Simulation summary

CdSeTeZn (P3m1) was studied in PET-MAD-S 1.6 (machine-learned potential) (remark: without LO-TO splitting), where its highest zone-center phonon frequency equals 219 cm⁻¹.
Ag₄NiRh (Pmmm) (using the RhPdAg₄ cell parameters) was studied in DFT (r2SCAN) (remark: doubtful), where its spin polarisation near the Fermi level equals -46.73 %.
AsGa₄P₂Sb (P3m1) (+2% strain applied along the [11̄00] axis) was studied in optB88-vdW, where its volume equals 25 Å³ per atom.
AgS₄Sn₂Y (P2/m) (+1% strain applied along the [001] axis) was studied in DFT (PBEsol), where its calculated band gap equals 0.5 eV.
Within DFT (r2SCAN), Ag₂HgSSnTe₃ (Cm) (remark: without LO-TO splitting) is found to have a highest zone-center phonon frequency of 301 cm⁻¹.
Within vdW-DF3-opt2, Cl₄CsH₂Rb (I422) is found to have an elastic constant C33 of 19.76 GPa, an elastic constant C44 of 5.38 GPa, a Poisson's ratio (Hill average) of 0.326, a longitudinal speed of sound in a polycrystal of 2.925 km/s, a transverse speed of sound in a polycrystal of 1.486 km/s and an elastic Debye temperature of 164.7 K.
Within DFT (PBEsol), Zn4As2IBr (I-4) (-1.6% biaxial strain in the (100) plane) (remark: doubtful) is found to have a static dielectric constant of 14.
AgPd₂Zn (P4/mmm) was studied in hybrid DFT (HSE06), where its lowest optical phonon at the zone centre (negative if imaginary) equals 108.2 cm⁻¹.
Within DFT (PBEsol), AuInNiPd (Pmmm) is found to have a resistivity at 300 K of 11 μΩ cm.
Within SevenNet-0 (machine-learned potential), Co₆HfSc₄Ta (I4/mmm) is found to have a lowest optical phonon at the zone centre (negative if imaginary) of 44.66 cm⁻¹.
Within DFT (PBEsol), In₆NbSbTe₄ (C2/m) is found to have a mean distance from the Nb site to its 6 nearest neighbours of 2.895 Å.
Within DFT (PBEsol), LaN₂SeTa (P4mm) is found to have a formation energy of -1.5 eV per atom.
Within hybrid DFT (HSE06), B1 OZn (-0.75% strain applied along the [001] axis) is found to have a calculated band gap of 2.5 eV. Experiment gives unstrained OZn (wurtzite, P63mc) a band gap of 3.37 eV (bulk).
Within DFT (r2SCAN), CHf₂S (R3̄m) (using the Hf₂CSe cell parameters) (remark: doubtful) is found to have a Drude plasma energy (along c) of 0.999 eV, a resistivity times mean free path, ρλ (mean over directions) of 23.17 10⁻¹⁶ Ω m² and a resistivity times mean free path, ρλ (along c) of 183.7 10⁻¹⁶ Ω m².
Cl₃Cs₂Tl (Immm) was studied in r²SCAN+SOC (remark: doubtful), where its hole mass (harmonic mean over directions) equals 1.456 m_e.
PdRh₂ (Immm) was studied in MACE-MPA-0 (machine-learned potential), where its volume equals 15 Å³ per atom.